Calculated properties

amorphous InGaO_x (In/Ga = 2/1), In atom (with a share of the trapped electrons; neighbours O at 2.05, 2.13, 2.14 and 2.35 Å; nearest metal Ga at 3.27 Å; 1.92 Å from the defect) at an O vacancy (charge 0; the missing O was bonded to 2 In and 1 Ga; nearest metals In at 1.9 Å, In at 2.1 Å, Ga at 2.2 Å, In at 3.6 Å and In at 3.6 Å) by r²SCAN (remark: a learned potential made the glass; it may ionize in a larger cell) -> gain of s electrons in the atom's sphere (relative to the same atom without the defect) 0.09
amorphous GaZnO_x (Ga/Zn = 1/1), Zn atom (with a share of the trapped electrons; neighbours O at 2.03, 2.09 and 2.36 Å; nearest metal Zn at 2.40 Å; 2.82 Å from the defect) at an O vacancy holding one H (charge -1; as H on metal; the missing O was bonded to 2 Ga and 2 Zn; nearest metals Ga at 1.7 Å, Zn at 2.1 Å, Ga at 2.3 Å, Zn at 2.4 Å and Zn at 2.8 Å) by r²SCAN (remark: a learned potential made the glass; it may ionize in a larger cell; metals trap two of the electrons) -> gain of s electrons in the atom's sphere (relative to the same atom without the defect) 0.14
amorphous InZnO_x (In/Zn = 5/1), In atom (with a share of the trapped electrons; neighbours O at 2.10, 2.13, 2.17 and 2.22 Å; nearest metal Zn at 2.98 Å; 1.97 Å from the defect) at an O vacancy (charge 0; the missing O was bonded to 3 In and 1 Zn; nearest metals In at 2.0 Å, In at 2.2 Å, In at 2.5 Å, Zn at 3.3 Å and In at 3.5 Å) by r²SCAN (remark: a learned potential made the glass; it may ionize in a larger cell) -> gain of s electrons in the atom's sphere (relative to the same atom without the defect) 0.09
amorphous InGaO_x (In/Ga = 1/1), Ga atom (with a share of the trapped electrons; neighbours O at 1.89, 1.91 and 1.93 Å; nearest metal Ga at 2.58 Å; 1.56 Å from the defect) at an O vacancy holding one H (charge -1; as H on metal; the missing O was bonded to 1 In and 2 Ga; nearest metals Ga at 1.6 Å, Ga at 1.6 Å, In at 2.3 Å, In at 3.4 Å and Ga at 3.6 Å) by r²SCAN (remark: a learned potential made the glass; metals trap two of the electrons, and in HSE06 such forms are almost never as stable as charge +1) -> gain of s electrons in the atom's sphere (relative to the same atom without the defect) 0.07